## Hf3SnS7Se (P3m1, #156)
r²SCAN+D3(BJ) results
density: 5.832 g/cm³
mean distance to the nearest neighbour: 2.553 Å
lattice constant a: 3.645 Å
lattice constant c: 23.70 Å
mean distance from the Sn site to its 6 nearest neighbours: 2.565 Å

## BeCd4S5 (R3m, #160)
DFT-r2SCAN results
density: 4.420 g/cm³
mean distance to the nearest neighbour: 2.411 Å
lattice constant a: 4.010 Å
lattice constant c: 50.08 Å
mean distance from the Cd site to its 4 nearest neighbours: 2.520 Å

## MgV2ZrO6 (R3, #146), AFM, alternating (0001) planes
DFT-r2SCAN results
density: 4.871 g/cm³
mean distance to the nearest neighbour: 1.998 Å

## AgAu4PdSn2 (Pmm2, #25)
DFT-PBEsol results
density: 14.29 g/cm³
mean distance to the nearest neighbour: 2.837 Å
lattice constant a: 4.512 Å
lattice constant b: 6.348 Å
lattice constant c: 5.028 Å
mean distance from the Pd site to its 12 nearest neighbours: 2.934 Å

## ZrTiWTe6 (P-31m, #162)
r²SCAN+rVV10 results
density: 7.205 g/cm³
mean distance to the nearest neighbour: 2.785 Å
lattice constant a: 6.533 Å
lattice constant c: 13.58 Å

## Hf4VRuN4 (Cm, #8)
DFT-r2SCAN results
density: 12.29 g/cm³
mean distance to the nearest neighbour: 2.097 Å
lattice constant a: 9.890 Å
lattice constant b: 4.498 Å
lattice constant c: 6.190 Å
β of the conventional cell: 115.2 °

## TaRuP (Pnma, #62)
DFT-r2SCAN results
density: 12.39 g/cm³
mean distance to the nearest neighbour: 2.447 Å
lattice constant a: 6.306 Å
lattice constant b: 3.713 Å
lattice constant c: 7.166 Å
mean distance from the Ru site to its 12 nearest neighbours: 2.698 Å

## Sr2CoPd3Ge4 (P-4m2)
DFT-PBEsol results
density: 7.476 g/cm³
mean distance to the nearest neighbour: 2.648 Å
lattice constant a: 4.265 Å
lattice constant c: 10.31 Å
mean distance from the Ge site to its first shell of neighbours: 2.503 Å

## CuCo3 (P-6m2, #187)
DFT-PBEsol results
density: 9.417 g/cm³
mean distance to the nearest neighbour: 2.425 Å
lattice constant a: 2.461 Å
lattice constant c: 8.079 Å
mean distance from the Cu site to its 12 nearest neighbours: 2.494 Å

## Ba2RuMgN (P4/mmm, #123)
DFT-r2SCAN results
density: 5.194 g/cm³
mean distance to the nearest neighbour: 2.643 Å
lattice constant a: 5.882 Å
lattice constant c: 3.826 Å
mean distance from the Mg site to its 22 nearest neighbours: 4.045 Å

## NaLaZr2O6 (Pmn21, #31)
DFT-HSE06 results
density: 5.467 g/cm³
mean distance to the nearest neighbour: 2.144 Å
lattice constant a: 8.109 Å
lattice constant b: 5.823 Å
lattice constant c: 5.666 Å
shortest distance from Zr to another atom: 2.068 Å

## anticotunnite magnesium germanide
DFT-r2SCAN results
density: 3.384 g/cm³
mean distance to the nearest neighbour: 2.697 Å
lattice constant a: 7.045 Å
lattice constant b: 4.206 Å
lattice constant c: 8.033 Å
shortest distance from Mg to another atom: 2.644 Å
measured: Mg2Ge (Fm-3m): density = 3.09 g/cm³ (298 K)

## YAu3As2 (C2/m)
DFT-PBEsol results
density: 11.48 g/cm³
mean distance to the nearest neighbour: 2.599 Å
lattice constant a: 15.70 Å
lattice constant b: 4.309 Å
lattice constant c: 7.588 Å
β of the conventional cell: 110.8 °

## AlAg2Cu5 (C2/m)
DFT-PBEsol results
density: 8.888 g/cm³
mean distance to the nearest neighbour: 2.615 Å
lattice constant a: 8.322 Å
lattice constant b: 3.783 Å
lattice constant c: 7.432 Å
β of the conventional cell: 116.5 °

## sodium cyanide (R3m, #160)
DFT-HSE06 results
density: 1.645 g/cm³
mean distance to the nearest neighbour: 1.565 Å
lattice constant a: 5.329 Å
lattice constant c: 6.032 Å
mean distance from the Na site to its 8 nearest neighbours: 2.938 Å
measured: NaCN (cubic, NaCl type (NaCN I), Fm-3m): density = 1.599 g/cm³ (293 K)

## NiMn2S4 (C2/m, #12)
DFT-PBEsol results
remark: not the ground state
density: 5.280 g/cm³
mean distance to the nearest neighbour: 2.243 Å
lattice constant a: 11.66 Å
lattice constant b: 3.185 Å
lattice constant c: 5.538 Å
β of the conventional cell: 114.9 °